gas-phase reaction SeCl(OtBu) → SeCl + OtBu
functional: a collision-limit estimate on PBE0-D3(BJ)
remark: not checked against measurements
upper limit of log10 k∞ (k∞ in s⁻¹) at 200 °C: -6.4
upper limit of log10 k∞ (k∞ in s⁻¹) at 300 °C: -2.1
upper limit of log10 k∞ (k∞ in s⁻¹) at 400 °C: 1.0

free-standing (100)-cut slab of CaF₂-type CeO2 (Fm-3m) containing 8 cation planes, uncovered surfaces
functional: r2SCAN+rVV10
remark: not checked against measurements; the k-mesh can miss a band edge
ionization energy averaged over both surfaces: 7.21 eV
χ (mean of both faces): 5.36 eV
calculated electronic band gap (counting any surface states): 1.9 eV

Gd_Hf–V_O pair at the 180° domain wall lying in the (010) plane of the polar o-phase (Pca2₁) of Hf0.5Zr0.5O2, tetragonal pattern preserved, polar layers aligned, layered cation ordering along c, charge state +1, defect at (0, 0, 0) and (0.25, -0.25, 0.25) in the nonpolar parent cell, 3-fold coordinated O site, one defect per 53 Å² of wall area, wall motion with O remaining inside its cation tetrahedron
functional: r2SCAN+rVV10
remark: not checked against measurements
intrinsic domain-wall motion barrier (no defect) for the same wall area: 0.141 eV

bulk ZnO (P63mc) in which strontium occupies 2.78% of the zinc positions (impurity density 1.2×10²¹ cm⁻³), periodic neutral impurities, r2SCAN lattice of the undoped host, spin-orbit coupling neglected
functional: DFT-r2SCAN
remark: not checked against measurements
CB velocity ratio (doped/undoped, corrected for zone folding, at the E_F expected for 1 e⁻ per dopant): 1
Bloch spectral weight of the unfolded CB where E_F would lie if each dopant donated one electron: 95 %
site-projected CB weight on Sr (at the filling level for 1 electron/dopant): 0.5 %
pre-doping CB weight on the replaced atom at E_F for 1 e⁻ per dopant: 1.2 %

ZrO2, tetragonal, S.G. P42/nmc, 6.25% of cation sites occupied by Ge, film constrained in plane to the (001) net of the polar phase, biaxially strained by -1%, own lowest-energy orientation, alloy modeled by one Zr30Ge2O64 SQS
functional: r2SCAN+rVV10
CN_eff(Ge): 4.0
mean bond length at Ge sites: 1.795 Å
CN_eff(Zr): 6.5
mean bond length at Zr sites: 2.137 Å
CN_eff(O): 3.0
mean bond length at O sites: 2.098 Å

gas-phase reaction ZnCl2(NH2Me) → ZnCl2 + MeNH2
functional: a collision-limit estimate on r2SCAN-D4//PBE0-D3(BJ)
remark: not checked against measurements
upper limit of log10 k∞ (k∞ in s⁻¹) at 200 °C: 5.6
upper limit of log10 k∞ (k∞ in s⁻¹) at 300 °C: 7.5
upper limit of log10 k∞ (k∞ in s⁻¹) at 400 °C: 8.8

beta-Si3N4, substitutional Tc on the Si site (Tc_Si), energetically preferred configuration in each charge state
functional: DD-r2SCAN
remark: not checked against measurements
(+1/0) donor level above the valence band: 2.25 eV
pressure derivative of the (+1/0) level position above the valence-band maximum: 6 meV/GPa
pressure coefficient of the (+1/0) transition level relative to the conduction band, as depth below the CBM: 8 meV/GPa

Ta2CrB2 [No. 127], r2SCAN-optimized geometry
functional: LAK + Boltzmann transport with a constant relaxation time
remark: the same calculation in r2SCAN missed its lab check on Hall coefficients for a constant mean free path; a component's sign depends on the scattering that is assumed
ordinary Hall coefficient for B ∥ a and ω_cτ ≪ 1 at 295 K (R_H < 0 for electrons): -16.5 ×10⁻¹⁰ m³/C
ordinary part of the weak-field Hall coefficient at 295 K for H//c (R_H < 0 if electron-like): -27.2 ×10⁻¹⁰ m³/C
direction-averaged ordinary low-field Hall coefficient R_H at 295 K (negative for electrons): -20.1 ×10⁻¹⁰ m³/C

dissociation step *CCHCH2CC → *CCH2CHC + *C on the (111) facet of Ir
functional: RPBE//rev-vdW-DF2
activation energy (E_a) relative to the adsorbed reactant state: 1.24 eV

acetic acid adsorbed on α-cristobalite SiO2(101) with 2.4 OSiMe3 and 2.4 OH per nm², 0.61 intact molecules per nm²
functional: r2SCAN+rVV10
remark: distant slab atoms move, so it may depend on the cell's size; one of several forms of this termination; at best metastable, as a reacted form is lower in r2SCAN+rVV10
slab deformation energy: 0.19 eV
adsorbate preparation energy: 0.04 eV
adsorbate-surface interaction energy relative to the deformed fragments: -1.06 eV
nonlocal dispersion contribution to the adsorption energy: -0.29 eV

CF2 adsorbed at the bare (101) facet of anatase-phase TiO2, coverage 0.86 per nm², reacted: split into CF (on O and Ti) and F (on Ti), 1 C-F bond opened
functional: ωB97M-V//r2SCAN+rVV10
remark: not checked against measurements; other products may be lower
E_ads for reactive adsorption from the gas phase (negative if exothermic): -2.27 eV

amorphous In-Ga oxide (In:Ga = 1:1), Ga atom (bonded to 4 O; 2.35 Å from the defect) at interstitial H (charge -1; as a hydroxyl; nearest metals Ga at 2.4 Å, Ga at 2.5 Å, In at 2.7 Å, In at 2.7 Å and Ga at 2.7 Å)
functional: DFT-r2SCAN
remark: not checked against measurements; a learned potential made the glass; metals trap two of the electrons, and in HSE06 such forms are almost never as stable as charge +1; includes a lasting rearrangement of the glass; without the cell's charged background, about 0.2 eV higher per unit of positive charge; with the core hole its sign may differ
initial-state contribution to the Ga 1s binding energy shift from the average over Ga atoms in the defect-free film: 0.30 eV
initial-state contribution to the Ga 1s binding energy shift, referenced to the same atom with no defect present: 0.18 eV

amorphous InGaZnO4, In atom (bonded to 6 O; to 5 O without the defect; 3.12 Å from the defect) at interstitial H (charge -1; as a hydroxyl; nearest metals Zn at 2.2 Å, Ga at 2.2 Å, Ga at 2.6 Å, Zn at 2.8 Å and In at 3.1 Å)
functional: DFT-r2SCAN
remark: such values missed their lab check, which had only other elements; a learned potential made the glass; metals trap two of the electrons, and in HSE06 such forms are almost never as stable as charge +1; includes a lasting rearrangement of the glass
C_Q(¹¹⁵In): -340 MHz
quadrupolar asymmetry: 0.72

amorphous HfO2 with 6.7 OH/nm², reaction O-H* + HfCp2Me2 → O-Hf(C5H5)2Me* + CH4 (HfCp2Me2 = bis(cyclopentadienyl)dimethylhafnium) at a full inhibitor layer of acetic acid (bound by AcOH + OH* → C2H3O2* + H2O; 6.7 per nm²), less one molecule per cell,, 1.19 nm² periodic slab, gas held at 10 Pa
functional: transition-state theory on optB88-vdW//r2SCAN+rVV10
remark: not checked against measurements; a surface atom is drawn up, over an unknown barrier; an unconfirmed saddle; one patch of a glass that a learned potential made; with estimated vibrations
k_B T² d ln k/dT for the reaction from the adsorbed state at 250 °C: 1.29 eV
log10 of the rate constant from the adsorbed state in s⁻¹ at 250 °C: -0.9
log10 of the reverse rate constant in s⁻¹ at 250 °C: -11.6
log10 of the reactive sticking probability at 250 °C: -10.9

extra H atom at an interstitial site near the amorphous ZrO2/amorphous Al2O3 interface, host a-ZrO2, depth from interface 1: 3.3 Å, bonded neighbors: 1 O at q = +1, 2 Zr at q = -1, Fermi level: VBM of a-ZrO2, reservoir: H2 molecules
functional: DFT-HSE06
remark: one site in one model; not checked against measurements
formation energy (q = +1): -3.28 eV
formation energy (q = 0): 2.53 eV
formation energy (q = -1): 4.47 eV

interstitial C at the coincidence interface of tetragonal MoSi2(110) with TiN(001), areal solute density 1/1.06 nm⁻², commensurate 6:12 surface cells, θ = 1.7°, ε(TiN) = 2.7%, -3.8%
functional: DFT-PBEsol
remark: not checked against measurements; an idealized interface, with no sites tried inside the TiN
E_seg at the most stable site, relative to a bulk MoSi2 interstitial site (negative = bound): -3.20 eV

tetragonal BaTiO3, substitutional As on the Ba site (As_Ba)
functional: DFT-HSE06
remark: the perfect host is probably unstable at 0 K; the carriers may be the host's own; a charge may not be stable; a further charge may be stable
maximum stable charge state: 3 e

one iridium atom on an unsupported 1T-HfS2 monolayer with two sulfur vacancies, one on each side, at the closest possible distance, adsorbed state, relaxed
functional: r2SCAN+rVV10
Bader charge of Ir: -1.17 e
d_min(Ir–Hf): 2.52 Å

PtSi [No. 62], freestanding 0.72-nm-thick (010)-oriented thin film, 4 atomic layers thick, [001] transport direction, T = 300 K
functional: PBEsol on rescaled r2SCAN geometries
remark: not checked against measurements
ballistic Landauer conductance per unit width at μ − E_F = -0.2 eV: 3.22 G₀/nm
ballistic Landauer conductance per unit width at μ − E_F = -0.1 eV: 3.40 G₀/nm
ballistic Landauer conductance per unit width at μ − E_F = +0.1 eV: 3.39 G₀/nm
ballistic Landauer conductance per unit width at μ − E_F = +0.2 eV: 3.21 G₀/nm

interfacial Ta in the Ir(111)/Ti-TiN(111) coincidence interface (Ti-terminated TiN), areal solute density 1/1.02 nm⁻², commensurate 16:13 surface cells, θ = 13.9°, ε(TiN) = 0.8%, 0.8%
functional: RPBE
remark: not checked against measurements; an idealized interface, with no sites tried inside the TiN
min E_seg vs. substitutional solute in bulk Ir (E_seg < 0: segregation favored): 0.15 eV

decomposition of surface-bound RuH(PF3) to surface-bound RuH and PF3 on aluminum-terminated RuAl(100)
functional: rev-vdW-DF2
remark: this method missed its lab check
activation energy (E_a) relative to the adsorbed reactant state: 1.77 eV

LiAu3Sn4 [No. 186], r2SCAN-optimized geometry
functional: HSE06 + Boltzmann transport with a constant mean free path
remark: not checked against measurements
Δρ_⊥/ρ_0 (orbital, averaged over three axes, Bλ = 100 T·nm): 1.9 %
Δρ_⊥/ρ_0 (orbital, averaged over three axes, Bλ = 1000 T·nm): 43 %
longitudinal orbital MR (three-axis average, field × mean free path = 100 T nm): 0.66 %
longitudinal orbital MR (three-axis average, field × mean free path = 1000 T nm): 8.9 %

aqueous-phase ligand exchange between [MoO2(OH)2(H2O)] and C4H6O6 yielding [MoO2(C4H5O6)(OH)(H2O)] + H2O, ligand, in any protonation state: L-tartrate
functional: LC-ωPBE-D3(BJ)/SMD//B3LYP-D4 with no outer waters
remark: not checked against measurements, and ωB97M-V/SMD's mean absolute error on binding constants is 8.1 log units
logarithm of the equilibrium constant (log_10 K) at 25 °C: 2.7

amorphous 2:1:2 indium-gallium-zinc oxide, O atom (bonded to 2 In and 2 Ga at 1.88 to 2.56 Å), defect-free quenched configuration #1
functional: DFT-r2SCAN
remark: such values missed their lab check; a learned potential made the glass
C_Q (e²qQ/h) of ¹⁷O: 4.16 MHz
quadrupolar asymmetry: 0.31

a C vacancy near the interface of SiO2 on the polar faces of 4H-SiC, 1.3 Å into the 4H-SiC from interface 1, the Si face, (0001), of 4H-SiC against SiO2, at a site bonded to 4 Si
functional: DFT-HSE06
remark: one site in one model; a metastable level; includes a wider rearrangement of the stack; this method missed its lab check; includes rebonding
optical charge-transition level from charge -1 to 0, relative to the 4H-SiC VBM: 1.67 eV
ionic relaxation energy in charge state 0 after a vertical transition from charge state -1: 1.21 eV
offset ΔQ of the potential energy minima in the configuration coordinate diagram, 0/-1: 9.7 amu^½ Å

amorphous Ga2O3, O atom (neighbours Ga at 1.85 Å (which has 4 O), Ga at 1.89 Å (5 O), Ga at 2.04 Å (5 O); 2.37 Å from the defect) at an O vacancy (charge +2; the missing O was bonded to 3 Ga; nearest metals Ga at 2.1 Å, Ga at 2.1 Å, Ga at 2.3 Å, Ga at 2.7 Å and Ga at 3.1 Å)
functional: LAK with a full core hole on r2SCAN geometries
remark: such values missed their lab check; a learned potential made the glass
change in oxygen K-edge X-ray absorption onset energy from that of the same atom without the defect: 0.23 eV
shift of the intensity-weighted mean energy of the O K-edge absorption vs. the same atom with the defect absent: -0.05 eV

CuAu-I ordered InGaAs2 [P-4m2], interstitial Mg, an ordered alloy, in the lowest form on its migration path
functional: DFT-HSE06
remark: a rival form or path lies close; not checked against measurements
relaxation volume at charge +2, Fermi level at the top of the valence band: 22.7 Å3
V_rel (q = +2, E_F = CBM): 56.0 Å3

TiO2 in the anatase structure with Ti-site substitution of 4 Zr per 8 f.u., one SQS realization, zero-stress geometry, s.g. P21, axes in the parent anatase setting with a ≤ b
functional: DFT (LDA)
remark: not checked against measurements
cell length a: 3.836 Å
unit-cell edge length b: 3.836 Å
cell length c: 10.123 Å
unit-cell volume per formula unit (V/Z): 37.21 Å3
largest deviation of α, β or γ from 90°: 1.4 deg

SiC [No. 186], substitutional In on the Si site at the (5,3) triple Shockley stacking fault on the (0001) plane, 4H stacking, Zhdanov indices ordered towards the Si face, total charge -1 e
functional: HSE06 on r2SCAN geometries (VASP)
remark: not checked against measurements; uncertain by about 0.01 eV from the potential step across the fault
segregation energy (on the site nearest the fault plane, negative if bound, from the bulk's hexagonal site, from the side of the polar fault on which the guest's energy is lower): 0.142 eV
segregation energy (on the lowest site near the fault, negative if bound, from the bulk's hexagonal site, from the side of the polar fault on which the guest's energy is lower): 0.058 eV

•N≡Ga3 center near the interface of Al2O3 on GaN(0001), 1.1 Å into the GaN from interface 2, the N face, (000-1), of GaN against Al2O3, total charge +1, reaction: among the atoms of N-H + H on an anion, a step that breaks N-H and O-H and forms N-H, Al-O and O-H
functional: HISS
remark: one path at one site in one model; the reactants have a lower arrangement; not checked against measurements
energy of the initial structure minus the summed energies of a lone neutral dangling bond, a gas-phase H2 molecule and a hole at the GaN VB maximum: -4.40 eV

a-In-Zn-O (cation ratio In:Zn = 1:1), Zn atom (bonded to 4 O; 2.67 Å from the defect) at interstitial H (charge -1; as a hydroxyl; nearest metals In at 2.6 Å, In at 2.6 Å, Zn at 2.7 Å, In at 2.7 Å and In at 2.9 Å)
functional: HSE06 on r2SCAN geometries
remark: such values missed their lab check; a learned potential made the glass; it may ionize in a larger cell; metals trap two of the electrons, and in HSE06 such forms are almost never as stable as charge +1
⁶⁷Zn quadrupolar coupling constant C_Q: 23.9 MHz

Mo3B2 [No. 127], monocrystalline, zero surface specularity, mean over crystallographic orientations
functional: r2SCAN + SOC + a Boltzmann size-effect model
remark: not checked against measurements; its bulk resistivity comes from a calculation that missed its lab check
resistivity of a 5 nm wide square wire at 295 K: 40.3 μΩ cm
resistivity of a 10 nm wide square wire at 295 K: 30.9 μΩ cm
resistivity of a 20 nm wide square wire at 295 K: 26.3 μΩ cm
resistivity of a 50 nm wide square wire at 295 K: 23.7 μΩ cm